{"compound": "monoclinic Ga2Ni4Y2Sr", "space_group": "No. 12", "method": "PET-OMat-S (machine-learned potential)", "heat of formation [eV per atom]": -0.47}
{"compound": "Ca2MnI6", "space_group": "P-31m", "system": "sheet, 1 layer", "method": "rVV10", "maximum atom-resolved spin moment [μ_B]": 4.540}
{"compound": "hexagonal InZr3Hf3", "space_group": "No. 176", "system": "neutral B_i center, 28-atom supercell, referenced to the pure elements", "method": "MS-PBEl", "remark": "doubtful: it includes the strain energy of another functional's geometry", "E_f [eV]": -0.83}
{"compound": "scheelite-type barium molybdate", "system": "W_Mo center, 1 in every 4 substituted", "method": "vdW-DF3-opt1", "substitution energy E_sub [eV]": -0.68}
{"compound": "TiRh2Au6", "space_group": "Immm", "method": "PET-OMat-S (machine-learned potential)", "remark": "doubtful: the cell and its end members may not have kept one structure", "ΔE_mix vs. I4/mmm TiRh8 and I4/mmm TiAu8 [meV per atom]": 28.52}
{"compound": "InGaPSb", "space_group": "Cm", "system": "Pb substituting for In (next to 1 P and 3 Sb), 1 in 9", "method": "r2SCAN meta-GGA", "calculated electronic gap between occupied and empty levels [eV]": 0.000}
{"compound": "monoclinic Ga5N3As2", "space_group": "No. 5", "method": "HSE06 hybrid DFT", "lattice parameter a [Å]": 10.95, "b [Å]": 4.961, "lattice parameter c [Å]": 7.780, "D_calc [g/cm³]": 5.936, "average nearest-neighbor distance ⟨dNN⟩ [Å]": 2.066, "β angle of the conventional unit cell [°]": 134.3}
{"compound": "tetragonal CoWZrSi2", "space_group": "No. 119", "method": "HISS", "total magnetic moment per atom [μB/atom]": 0.50}
{"compound": "orthorhombic MoW3GeSi7", "space_group": "No. 44", "system": "Nb_W center (next to 1 Ge and 9 Si), 1 in every 9 substituted", "method": "r2SCAN+SOC", "remark": "doubtful: it includes the strain energy of another functional's geometry", "substitution energy E_sub [eV]": -0.53}
{"compound": "TaNb2MoAs8", "space_group": "Pm", "method": "r2SCAN meta-GGA", "heat of formation [eV per atom]": -0.50}
{"compound": "K4MgCdSn2", "space_group": "P-6m2", "system": "(11-20) surface, 5.2 Å film", "method": "HSE06 hybrid DFT", "calculated smallest valence-to-conduction band gap at the same k-point [eV]": 0.666}
{"compound": "monoclinic AgNaF2", "space_group": "No. 12", "system": "(100) face, slab thickness = 5.4 Å", "method": "HSE06 hybrid DFT", "electron affinity χ [eV]": 2.94}
{"compound": "trigonal WTiCN", "space_group": "No. 143", "method": "r2SCAN meta-GGA", "lattice parameter a [Å]": 5.133, "lattice parameter c [Å]": 5.684}
{"compound": "monoclinic GaIn2AlPAs3", "space_group": "No. 8", "method": "DFT (PBEsol)", "remark": "doubtful: the gap is so narrow that the bands may be inverted", "harmonic mean of the directional hole effective masses [m_e]": 0.092}
{"compound": "Pb6SnTe7", "space_group": "R-3", "method": "rVV10", "calculated maximum gap around the Fermi energy [eV]": 0.569, "calculated electronic gap between occupied and empty levels [eV]": 0.569}
{"compound": "tetragonal strontium titanate", "space_group": "No. 140", "system": "Lu_Ti center, 1 in every 8 substituted", "method": "TPSSh", "remark": "doubtful", "cell spin magnetic moment [μ_B]": 0.999}
{"compound": "tetragonal Zn3Sr2As2O2", "space_group": "No. 139", "system": "(100) face, slab thickness = 8.1 Å", "method": "DFT (PBEsol)", "specific surface energy [J/m2]": 0.92}
{"compound": "FeNi6", "space_group": "I4/mmm", "system": "(100) surface, 6.1 Å film", "method": "r2SCAN meta-GGA", "electron work function [eV]": 4.30}
{"compound": "orthorhombic Zn6SSe5", "space_group": "No. 25", "system": "Cd_Zn center (site 3 of 4), 1 in every 24 substituted", "method": "HSE06 hybrid DFT", "calculated maximum gap around the Fermi energy [eV]": 2.342, "calculated electronic gap between occupied and empty levels [eV]": 2.342}
{"compound": "monoclinic VB3", "space_group": "No. 12", "system": "(001) face, slab thickness = 5.5 Å", "method": "mBEEF", "remark": "doubtful: it includes the strain energy of another functional's geometry", "specific surface energy [J/m2]": 2.67}
{"compound": "orthorhombic Co5FeZr6", "space_group": "No. 65", "system": "(010) face, slab thickness = 13.3 Å", "method": "r2SCAN meta-GGA", "total magnetic moment per atom [μB/atom]": 0.31}
{"compound": "hexagonal InNiNb4C2", "space_group": "No. 187", "system": "(11-20) face, slab thickness = 4.7 Å", "method": "DFT (PBEsol)", "electron work function [eV]": 3.92}
{"compound": "trigonal Ga4In2P3Sb3", "space_group": "No. 156", "method": "r2SCAN meta-GGA", "heat of formation [eV per atom]": -0.25}
{"compound": "PdPS", "space_group": "P213", "method": "r2SCAN meta-GGA", "density of electronic states g(E) within roughly 0.4 eV on either side of the Fermi level [states/eV per atom]": 0.437}